First-principles data

## HfCp(NMe2)3 adsorbed on β-Si3N4(0001) with 6.0 NH2 and 6.0 NH per nm², associative (non-dissociative) adsorption at 0.67 nm⁻²
r2SCAN+rVV10 results
surface preparation energy (distortion to the adsorption geometry): 0.02 eV
deformation energy of the adsorbate: 0.03 eV
interaction energy (E_int) of the distorted fragments, adsorbate and surface: -0.84 eV
dispersion component of the adsorption energy from the nonlocal correlation functional: -0.53 eV

## one H2O molecule on free-standing monolayer h-BN with a divacancy, dissociated and chemisorbed
HSE06-D3(BJ) on r2SCAN+rVV10 geometries results
remark: bonds of the sheet break open; one such state, which may not be the lowest
computed band gap at Γ for a periodic sheet of 70 atoms: 5.65 eV

## clean (2×1)-reconstructed Si0.5Ge0.5(001), reaction AsH3(g) → AsH2* + H* (dissociative adsorption) at the two atoms of one dimer (bare Si and bare Si), cell cross-section 2.46 nm² parallel to the surface
transition-state theory on rev-vdW-DF2//r2SCAN+rVV10 results
remark: r2SCAN+rVV10 missed its lab check on barriers; one random arrangement of the alloy
log10 r (r in s⁻¹ per free site), from the gas phase at 1 Torr and 400 °C: 3.4
log10 r (r in s⁻¹ per free site), from the gas phase at 1 Torr and 600 °C: 3.2
log10 r (r in s⁻¹ per free site), from the gas phase at 1 Torr and 800 °C: 3.2
log10 r (r in s⁻¹ per free site), from the gas phase at 1 Torr and 1000 °C: 3.1
log₁₀ of the first-order rate constant for reaction from the adsorbed state, in s⁻¹, at 400 °C: 7.7
log₁₀ of the first-order rate constant for reaction from the adsorbed state, in s⁻¹, at 600 °C: 8.8

## dissociation of gaseous ZrCl4(NH3) into ZrCl4 and NH3
ωB97M-V//ωB97X-D3(BJ) results
remark: not checked against measurements
bond strength (BDE, 0 K): 0.95 eV

## zirconium atom replacing molybdenum in a free-standing 2H-MoSe2 monolayer
rev-vdW-DF2 results
lowest-energy charge state for a mid-gap Fermi level: -1 e

## ring fragment cyclo[CH(SiH2)CHCHCHCH] bound to the Si-terminated (111) surface of C54-type TiSi2
rev-vdW-DF2 results
remark: this method missed its lab check
ΔE_form with SiH4, CH4 and H2 gases as the energy reference: 5.28 eV

## amorphous In-Ga-Zn-O (In:Ga:Zn = 3:1:1), O atom (bonded to 2 In and 1 Ga; 2.91 Å from the defect) at an O vacancy holding two H (charge 0; as two H on metals; the missing O was bonded to 2 In and 2 Zn; nearest metals Zn at 1.9 Å, In at 2.2 Å, Zn at 2.5 Å, In at 2.5 Å and Zn at 3.0 Å)
LAK on r2SCAN geometries results
remark: such values missed their lab check; a learned potential made the glass
nuclear quadrupole coupling constant C_Q of ¹⁷O: 2.43 MHz

## Ir [Fm-3m, cubic], under [211] uniaxial tensile stress
GGA-PBEsol results
remark: the same calculation in r2SCAN missed its lab check; in r2SCAN an instability sets in before the peak
ideal strength in tension (first peak of the true stress vs. strain curve): 42.8 GPa

## amorphous In-Ga-Zn-O (In:Ga:Zn = 1:1:2), Ga atom (bonded to 4 O; 3.97 Å from the defect) at an O vacancy (charge +2; the missing O was bonded to 2 In and 2 Zn; nearest metals Zn at 1.7 Å, In at 2.6 Å, Ga at 3.0 Å, Zn at 3.1 Å and Zn at 3.2 Å)
LAK on r2SCAN geometries results
remark: such values missed their lab check; a learned potential made the glass; includes a lasting rearrangement of the glass; the sign means little, as η is near 1
C_Q(⁷¹Ga): 10.2 MHz

## bixbyite Dy2O3, point defect Ca_Dy, Wyckoff 8a site, 6-fold coordinated by O, mean neighbour distance 2.28 Å
r²SCAN results
Bader charge of the Ca atom in charge state -1: 1.57 e

## one added water molecule (whole or as two hydroxyls) in amorphous In-Ga oxide (In:Ga = 3:1), at a site beside a void where it rests at charge 0 as two hydroxyls, with O bonded to In at 2.17 Å, In at 2.21 Å, In at 2.23 Å, and O bonded to Ga at 1.86 Å, Ga at 2.17 Å, Fermi level at the conduction band minimum, against water vapour
HSE06 results
remark: a learned potential made the glass; not checked against measurements, and a related check on crystals missed; without dispersion; one site in one model
formation energy of the defect in the 0 charge state: -0.41 eV

## amorphous InGaZnO4 of low density (4.75 g/cm³), O atom (bonded to 2 In, 1 Ga and 1 Zn; to 1 In, 1 Ga and 1 Zn without the defect; 2.73 Å from the defect) at an O vacancy (charge +2; the missing O was bonded to 2 In and 1 Ga; nearest metals In at 2.2 Å, Ga at 2.3 Å, Zn at 2.8 Å and In at 3.3 Å)
HSE06 on r2SCAN geometries results
remark: such values missed their lab check; a learned potential made the glass; includes a lasting rearrangement of the glass
nuclear quadrupole coupling constant C_Q of ¹⁷O: 3.69 MHz

## hydrogen interstitial (H_i) in amorphous Ga-Zn oxide with Ga:Zn = 5:1, 0 charge state, H–Ga bond lengths 2.04 Å and 2.14 Å, shortest H···O distance 2.00 Å
r²SCAN results
remark: a learned potential made the glass
Bader charge of the hydrogen atom: -0.11 e

## elementary step Al(CH2CHCH2)(CH3)* → Al(CH2CHCH2)* + CH3* on IrAl(110) with mixed Al/Ir termination
RPBE//rev-vdW-DF2 results
remark: this method puts whole depositions too far uphill
ΔE_rxn (species adsorbed separately): 0.56 eV

## the gas-phase oxidative addition Ir(acac)(CO)2 + CH3OH → IrH(CH3O)(acac)(CO)2, acac: acetylacetonate
ωB97X-D3(BJ) results
q_Hirshfeld(Ir) in the product: 0.29 e

## CrB-type YSi [Cmcm], (011) top surface, current in that plane and perpendicular to [100], single crystal with fully diffuse surfaces
r2SCAN + a Boltzmann size-effect model results
remark: not checked against measurements; its bulk resistivity comes from a calculation that missed its lab check
ρ(295 K) of a square wire, w = h = 5 nm: 104 uOhm cm
ρ(295 K) of a square wire, w = h = 10 nm: 68.0 uOhm cm
ρ(295 K) of a square wire, w = h = 20 nm: 50.4 uOhm cm

## CuAl2 [I4/mcm, tetragonal], migration of the phosphorus interstitial, slowest diffusion direction, parallel to the (001) plane
PBEsol + harmonic transition-state theory on rescaled r2SCAN geometries and vibrations results
remark: not checked against measurements; most of the impurity would be trapped at vacancies, so a measured diffusivity would be lower
log10 diffusivity (m²/s, T = 100 °C): -23.5
log10 diffusivity (m²/s, T = 400 °C): -15.7
log10 diffusivity (m²/s, T = 800 °C): -12.0
apparent activation energy of the diffusion coefficient at 400 °C: 1.30 eV
log10 D0 (D0 in m²/s, T = 400 °C): -5.9

## V_O near the GeO2/Ge(001) interface, at a depth of 4.9 Å in amorphous GeO2 from interface 2, 2-fold coordinated by Ge
HSE06 results
remark: one site in one model; not converged with the cell's size; this method missed its lab check
effective correlation energy U (negative for negative-U behavior), charge state +1: -0.03 eV
effective correlation energy U (negative for negative-U behavior), charge state 0: 1.21 eV

## SnF4(001), reaction Sn* + F* + Si(CH3)3(OCH3)(g) → Sn(OCH3)* + SiF(CH3)3(g) at a top Sn atom (originally bonded to 6 F), 1.65 nm² cell
rev-vdW-DF2//r2SCAN+rVV10 results
remark: not checked against measurements
ΔE of ligand uptake: -0.49 eV

## N_O with an additional F near the a-SiO2/a-InGaZnO4 interface, model 2, 1.5 angstroms inside the InGaZnO4 (amorphous) from interface 1
HSE06 results
remark: one site in one model
total spin magnetization in charge state +3: 1 μ_B
Hirshfeld spin on the main spin-bearing atom, N, q = +3: 0.46 μ_B

## W→Ru substitution (W in place of Ru) at the Σ3 (111)[1-10] symmetric tilt GB in CsCl-structure RuAl, one impurity atom per 0.62 nm²
GGA-PBEsol results
remark: not checked against measurements; the fracture surfaces are metastable
Rice-Wang ΔW_sep per solute, most favorable free-surface site on either side of the fracture (< 0 embrittling): -1.43 eV

## Mo [Im-3m], adsorbed atomic H on the (110) surface, unreconstructed, with the step along [1-11], on the vicinal (5 4 -1) surface with terraces 11.5 Å wide, one H per 8.1 Å of step, with H at the step, bonded to 2 Mo of the terrace and 1 Mo of the step's edge
GGA-PBEsol results
z − z(unrelaxed step edge): 1.05 Å
lateral position relative to the bulk-terminated step edge (lower-terrace side positive): -1.75 Å
shortest H-Mo interatomic distance: 1.92 Å

## 4H-SiC [P63mc], Ti on Si's site next to a vacancy of C, 4H polytype, charge -1, spin 1/2, on the hexagonal site of C and the quasi-cubic site of Si, about Cs symmetry, nucleus: Si with 4 C at 1.85 to 1.89 Å, 3.12 Å from the atom with the most spin, mean of 2 alike
r2SCAN on HSE06 geometries results
remark: the isotropic part lacks core polarization
²⁹Si isotropic hyperfine coupling constant: -11.2 MHz
anisotropic ²⁹Si hyperfine constant b (A∥ = a + 2b): 0.40 MHz

## the (41-54) twin boundary in WC-type MoP
PBEsol + Landauer transport results
remark: the same calculation in r2SCAN missed its lab check on pure metals' clean boundaries
Sharvin-corrected specific resistance: 1.62 fΩ m²
R̄: 52.8 %
areal Landauer conductance: 0.3260 ×10¹⁵ S/m²

## B–O bond cleavage in B(OH)2-OSi(OH)3 (a borosilicate glass cluster model) by OH⁻ in aqueous solution, 3 added explicit waters, c(etchant) = 1 mol/L, along the associative path
PBE0-D3(BJ)/SMD//B3LYP-D4 results
remark: this method missed its lab check; the change with temperature is unreliable
log10 k (Eyring, per bond, k in s⁻¹, 80 °C, 1 M etchant): 5.8

## B- and P-doped silica glass with B:P:Si = 3:2:14 (simulated as Si28B6P4O75), one Xe atom
transition-state theory on r2SCAN+rVV10 results
remark: not checked against measurements; the glass is a bond-switching model; uncertain by an order of magnitude or more; a real film may be far more permeable; in some cells a lower path may be missing, or counted from a lower form of the glass
log10 P (P in mol m⁻¹ s⁻¹ Pa⁻¹, dilute gas, 25 °C, median of 5 cells): -55.6
log10 P (P in mol m⁻¹ s⁻¹ Pa⁻¹, dilute gas, 200 °C, median of 5 cells): -40.4
log10 P (P in mol m⁻¹ s⁻¹ Pa⁻¹, dilute gas, 400 °C, median of 5 cells): -32.7
log10 P (P in mol m⁻¹ s⁻¹ Pa⁻¹, dilute gas, 900 °C, median of 5 cells): -24.9

## adlayer of EtCp on Ni-terminated δ-Ni2Si(100) (axes b < a < c), 1.57 nm² of surface per periodic cell
rev-vdW-DF2 results
remark: not checked against measurements
average formation energy per adsorbed species at 0.6 per square nanometre, relative to CH4 and H2 in the gas phase: 5.37 eV
average formation energy per adsorbed species at 1.3 per square nanometre, relative to CH4 and H2 in the gas phase: 5.41 eV
average formation energy per adsorbed species at 1.9 per square nanometre, relative to CH4 and H2 in the gas phase: 5.47 eV
average formation energy per adsorbed species at 2.5 per square nanometre, relative to CH4 and H2 in the gas phase: 5.68 eV
average formation energy per adsorbed species at 3.8 per square nanometre, relative to CH4 and H2 in the gas phase: 6.44 eV

## reaction Ru(dmpd)2* → Ru(dmpd)* + dmpd* on Ru(10-11), dmpd: 2,4-dimethylpentadienyl
optB88-vdW//rev-vdW-DF2 results
remark: the same calculation in rev-vdW-DF2 missed its lab check; the path may rise further; only an estimate, as no saddle converged
intrinsic activation energy of the surface step, from the adsorbed reactant: 0.61 eV
energy of the activated complex relative to the reactant in the gas phase: -0.62 eV

## alpha-Al2O3 [R-3c, rhombohedral], Cl_O–V_O pair, lowest-energy structure on the migration pathway
GGA-PBEsol results
remark: a rival form or path lies close; not checked against measurements
lowest eigenvalue of the elastic dipole tensor in charge state +1, with the Fermi level at the VBM (positive for lattice expansion): 7.4 eV
middle eigenvalue of the elastic dipole tensor, charge state +1, EF at the valence band maximum (positive for lattice expansion): 11.1 eV
highest principal component of the elastic dipole tensor, P_max (charge state +1, Fermi level at the valence band maximum, positive for expansion of the host): 23.6 eV

## gas-phase reaction AsCl2(NEtMe) → AsCl2 + NEtMe
CCSD(T)//PBE0-D3(BJ) results
remark: not checked against measurements
bond dissociation enthalpy at 298 K: 254.9 kJ/mol

## zinc-blende InP [F-43m], vacancy of In, charge -1, spin 1, about C2v symmetry, nucleus: P with 3 In at 2.52 to 2.53 Å, 3.99 Å from the atom with the most spin, mean of 2 alike
HSE06 results
remark: a lower, rearranged state exists; the ground state is unsure; the isotropic part lacks core polarization
weakest principal phosphorus-31 hyperfine coupling: 57.6 MHz
intermediate-magnitude principal value of the ³¹P hyperfine tensor: 58.7 MHz
³¹P A-tensor principal component of greatest magnitude: 78.2 MHz

## gaseous NMe2Pr, name: N,N-dimethylpropylamine
ωB97M-V//ωB97X-D3(BJ) results
vertical ionization energy: 8.28 eV
first adiabatic ionization energy: 7.54 eV